Computed values

At the r²SCAN level, nickel palladium germanide (NiPdGe) (P4/nmm) shows a resistivity at 300 K of 12 μΩ cm. According to r²SCAN, Sr3V2H2O5 (Immm) (300 K) has a lattice thermal conductivity (a) of 7.7 W/(m K), a lattice thermal conductivity (b) of 9.9 W/(m K) and a lattice thermal conductivity (c) of 6.3 W/(m K). At the r2SCAN+U level, Sr2FeSbO6 (I4/m) shows an energy above hull of 0.0 meV/atom, a density of 5.98 g/cm³ and a formation energy with spin-orbit coupling of -2.459 eV/atom. At the r²SCAN level, thorium copper phosphide (ThCu2P2) (P-3m1) (300 K) shows a median speed (heat carriers along the best direction) of 1.6 km/s and a median lifetime (heat carriers along the best direction) of 21 ps. At the HSE06 + SOC level, n-type conduction in cesium triborate (P212121) shows a Seebeck coefficient at 600 K (doping 1e+18 per cm³) of -505 μV/K, a Seebeck coefficient at 600 K (doping 1e+19 per cm³) of -309 μV/K and a Seebeck coefficient at 600 K (doping 1e+20 per cm³) of -132 μV/K. At the r2SCAN+rVV10 level, rock-salt MnTe (Fm-3m) (at 300 K) shows a lattice thermal conductivity of 3.2 W/(m K), an isotopically pure lattice thermal conductivity of 3.2 W/(m K), a lattice thermal conductivity in 100 nm grains of 2.3 W/(m K), a lattice thermal diffusivity of 1.9 mm²/s, an isochoric heat capacity of 1.67 MJ/(m³ K) and a heat capacity weighted anharmonic linewidth percent of frequency of 5.0. Experimentally, MnTe (P63/mmc) has a thermal conductivity of 0.013 W/(cm K) (298 K, stoichiometric). According to r2SCAN+rVV10, ReTe2Cl12 (P-1) (remark: without LO-TO splitting) has a highest zone-center phonon of 366 cm-1. According to r²SCAN, gallium aluminum sulfide (GaAlS3) (Cc) (600 K) has a frequency below which heat is carried in 100 nm grains (50%) of 59 cm-1 and a frequency below which heat is carried in 100 nm grains (90%) of 132 cm-1. According to r2SCAN + SOC, Cu2GaBSe4 (I-4) has a undoped Seebeck coefficient (900 K) of -492 μV/K. At the r2SCAN+rVV10 level, ordered GaSe0.5S0.5 (P-3m1) shows a rms displacement at 298 K (Ga, c) of 0.115 Å, a rms displacement at 298 K (Ga, perpendicular to c) of 0.106 Å, a rms displacement at 298 K (Se, c) of 0.122 Å, a rms displacement at 298 K (Se, perpendicular to c) of 0.100 Å, a rms displacement at 298 K (S, c) of 0.123 Å and a rms displacement at 298 K (S, perpendicular to c) of 0.097 Å. According to r2SCAN and r2SCAN+rVV10, Cd2Zn2Te3Se (C2) has an electronic permittivity of 7.46, an ionic permittivity of 3.00, a refractive index of 2.73, a birefringence of 0.028, a reflectance below the gap of 0.215 and an electronic polarisability of 38.6 Å³ per formula unit. According to r²SCAN, GdYScSbO7 (Imma) (300 K) has a frequency below which heat is carried in 100 nm grains (50%) of 85 cm-1 and a frequency below which heat is carried in 100 nm grains (90%) of 410 cm-1. At the r2SCAN + SOC level, electrons in K3NO4 (Pnma) shows a Seebeck coefficient at 300 K (doping 1e+18 per cm³) of -422 μV/K, a Seebeck coefficient at 300 K (doping 1e+19 per cm³) of -230 μV/K and a Seebeck coefficient at 300 K (doping 1e+20 per cm³) of -78 μV/K. According to r²SCAN, gadolinium aluminum vanadium sulfide (Gd3AlVS7) (P63) (600 K) has a lattice thermal conductivity (a) of 0.87 W/(m K), a lattice thermal conductivity (b) of 0.87 W/(m K) and a lattice thermal conductivity (c) of 1.5 W/(m K). At the r²SCAN level, TlZnAsO4 (P21) shows an elastic constant (C44) of 20.7 GPa, an elastic constant (C55) of 18.4 GPa, an elastic constant (C66) of 14.3 GPa, an elastic constant (C15) of -3.1 GPa, an elastic constant (C25) of 2.6 GPa and an elastic constant (C35) of -2.0 GPa. At the r²SCAN level, cubic yttrium oxyfluoride (F-43m) (remark: signs depend on the cell's orientation) shows a piezoelectric stress coefficient (e14) of -0.83 C/m².